Simulation summary

When the reaction Hf(NMe2)4 → HfC8H24N4(H)* (in which the surface's O-H bond parts, with what it took from the surface in brackets; Hf(NMe2)4 = tetrakis(dimethylamido)hafnium) on amine-functionalized monoclinic HfO2(001) bearing 3.8 bridging NH2 and 3.8 bridging OH groups per square nanometer (lateral cell area: 1.06 nm²) is calculated with r²SCAN+rVV10 (remark: crowded by its periodic images; the slab has a lower form), the Bader charge of the reacting O atom at the transition state is -1.32 e, the Bader charge of the reacting H atom at the transition state is 0.56 e and the Bader charge of the reacting N atom at the transition state is -1.23 e. We ran r²SCAN+rVV10 on the reaction O-H* + Mn(EtCp)2 → O-Mn(EtCp)* + EtCpH (Mn(EtCp)2 = bis(ethylcyclopentadienyl)manganese) on amorphous SiO2 with a methylated surface, used as a model of SiOCH, having 2.8 Si-CH3 and 1.4 OH per square nanometer (lateral cell area: 1.45 nm²) (remark: one patch of a glass that a learned potential made; the slab may have a lower form) and found that its Bader charge of the reacting O atom at the transition state is -1.51 e, its Bader charge of the reacting H atom at the transition state is 0.46 e and its Bader charge of the reacting Mn atom at the transition state is 1.34 e.